Calculations on a Pb substitutional on In (Pb_In) in InScO3 (R3c) (sublattice concentration 1/8) with DFT-PBE yield a substitutional energy of 2.18 eV.
Calculations on a C substitutional on N (C_N) in Zr2AlN MAX phase (sublattice concentration 1/8) with DFT-PBE yield a substitutional energy of 1.40 eV.
Calculations on a K substitutional on Sr (K_Sr) in SrRuO3 (Imma) (sublattice concentration 1/6) with DFT-PBEsol yield a substitutional energy of 2.98 eV.
With DFT-PBEsol, we obtain for a Sb substitutional on Sn (Sb_Sn) in chalcopyrite ZnSnP2 (I-42d) (sublattice concentration 1/8) a substitutional energy of 1.27 eV.
With DFT-r2SCAN, we obtain for a Se substitutional on As (Se_As) (site 2 of 3) in ordered GaP0.4As0.6 (Cm) (sublattice concentration 1/9) (remark: doubtful: it includes the strain energy of another functional's geometry) a substitutional energy of 0.64 eV.
Calculations on a Sb substitutional on Se (Sb_Se) in ordered CaTe0.75Se0.25 (Pm-3m) (sublattice concentration 1/4) with DFT-PBEsol yield a substitutional energy of 2.89 eV.
Calculations on a Ti substitutional on Ta (Ti_Ta) in VTaC2 (R-3m) (sublattice concentration 1/7) with AM05 (remark: doubtful: it includes the strain energy of another functional's geometry) yield a substitutional energy of -0.79 eV.
With DFT-PBE, we obtain for a Cu substitutional on Mg (Cu_Mg) in antifluorite Mg2Pb (sublattice concentration 1/16) (remark: doubtful) a substitutional energy of 0.86 eV.
Calculations on a Se substitutional on Cl (Se_Cl) in NaCl (sublattice concentration 1/16) with DFT-r2SCAN yield a substitutional energy of 3.77 eV.
Calculations on a Ge substitutional on P (Ge_P) in InPS4 (I-4) (sublattice concentration 1/5) with PET-OMAD-S (machine-learned potential) yield a substitutional energy of 0.62 eV.
Calculations on a Cd substitutional on Ga (Cd_Ga) in InGaNSb (R3m) (sublattice concentration 1/7) with DFT-PBE (remark: doubtful) yield a substitutional energy of 0.89 eV.
With DFT-r2SCAN, we obtain for a C substitutional on N (C_N) in hexagonal WN (P-6m2) (sublattice concentration 1/18) (remark: doubtful: it includes the strain energy of another functional's geometry) a substitutional energy of -0.56 eV.
Calculations on an As substitutional on Sn (As_Sn) (site 1 of 2) in Ag11CuSn4 (Fmm2) (sublattice concentration 1/8) with vdW-DF-cx (remark: doubtful: it includes the strain energy of another functional's geometry) yield a substitutional energy of 0.44 eV.
With DFT (LDA), we obtain for a P substitutional on Si (P_Si) (site 1 of 3) in ordered Ge0.125Si0.875 (R3) (-1.5% equibiaxial strain in (0001) ∥ cubic {111}, replacing 1 in every 28) (remark: doubtful: it includes the strain energy of another functional's geometry) a substitutional energy of -0.11 eV.
Calculations on Pb substituting for Sc in ScGaZnO4 (R3m) (1 in 4) with PET-OMat-S (machine-learned potential) yield a substitutional energy of 7.21 eV.
With DFT-r2SCAN, we obtain for an Al substitutional on Ga (Al_Ga) in In2GaSb2As (Cm) (sublattice concentration 1/6) a substitutional energy of -0.18 eV.